TlMg24Cd7PS31 (R3m) by r²SCANh -> E_form -1.4 eV/atom